## Si5C3Ge2 [R3m]
GFN1-xTB (tight binding) results
remark: doubtful: it relaxed to a cell whose proportions differ from the given one's by over 8%
bulk modulus: 124 GPa

## Ce3ZrO8 [Pm-3m]
MACE-MPA-0 (machine-learned potential) results
bulk modulus: 188 GPa

## monoclinic Al₂NiCo [P2₁, no. 4]
PET-OMat-S (machine-learned potential) results
bulk modulus: 154 GPa

## monoclinic Zn₅CdTeS₂Se₃ [Cm, no. 8]
PET-OMAD-S (machine-learned potential) results
bulk modulus: 61 GPa

## sphalerite-type CdTe
revPBE+D3(BJ) results
bulk modulus: 44 GPa
experiment: bulk modulus 42.4 GPa (cubic, 298 K)

## HfZrN2 [P-6m2]
SevenNet-l3i5 (machine-learned potential) results
bulk modulus: 268 GPa

## rhombohedral InAuSeTe [R3m, no. 160]
PET-OMat-S (machine-learned potential) results
bulk modulus: 37 GPa

## FePd [R-3m]
MEAM (force field) results
bulk modulus: 169 GPa

## α-Sn [Fd3̄m, no. 227]
GGA-PBE results
bulk modulus: 36 GPa
experiment: bulk modulus 42.5 GPa (semiconducting form)

## rhombohedral Pb₂CdHg₂Ni [R3̄m, no. 166]
MACE-MPA-0 (machine-learned potential) results
bulk modulus: 44 GPa

## Cs4Ba3Na5 [Amm2]
MACE-MPA-0 (machine-learned potential) results
remark: doubtful: it relaxed to a cell whose proportions differ from the given one's by over 8%
bulk modulus: 4 GPa

## orthorhombic ordered Sn₀.₅Ge₀.₅Se [Pmn2₁, no. 31]
rVV10 results
bulk modulus: 28 GPa

## tetragonal VLi₆Br₇Cl [I4mm, no. 107]
PET-OMat-S (machine-learned potential) results
bulk modulus: 23 GPa

## monoclinic GeCSi₁₀ [Cm, no. 8]
GFN1-xTB (tight binding) results
bulk modulus: 87 GPa

## monoclinic B₁₂P₆As₃BiSb₂ [Pm, no. 6]
PET-OMAD-S (machine-learned potential) results
bulk modulus: 136 GPa

## tetragonal ordered PbMo₀.₅W₀.₅O₄ [I4̄, no. 82]
PET-MAD-S 1.6 (machine-learned potential) results
bulk modulus: 72 GPa